Formula  Space group  Method  Result
YCu4In6  I-42m  r2SCAN  resistivity times mean free path along worst axis 26.0 ×10⁻¹⁶ Ω m²
trigonal Ba₃Al₂MoO₈  P-3m1  r2SCAN+U  quadrupole coupling size (Mo) 8.12 MHz; highest NQR line (Mo) 2.43 MHz
cubic K₂CoF₆  Fm-3m  r2SCAN+U  Curie Weiss temperature -0.75 K
Mn3SnO6  Pc  r2SCAN+U  bulk over shear modulus 2.01; longitudinal sound speed 6.57 km/s; transverse sound speed 3.59 km/s; mean sound speed 4.01 km/s; Debye temperature 538 K; minimum lattice thermal conductivity 1.6 W/(m K)
orthorhombic Ga(NH₃)F₃  Aem2  r2SCAN+rVV10 shifted to the HSE06 gap  refractive index at 589 nm (along a) 1.49; refractive index at 589 nm (along b) 1.50; refractive index at 589 nm (along c) 1.50
rhombohedral Mg₂CrV₃O₈  R-3  r2SCAN+U  hole mass (in the ab plane) 10 m_e; hole mass (along c) 4.4 m_e
Mn5Co6Si  Immm  r2SCAN  elastic constant (C44) 164 GPa; elastic constant (C55) 87.7 GPa; elastic constant (C66) 166 GPa
monoclinic Ca₃Ag₄Sn₇  C2/m  r2SCAN  volume 24.9 Å³/atom